When InSb₃Se₆ (P2₁/m, #11) is calculated with r2SCAN+rVV10, the formation energy is -0.36 eV/atom.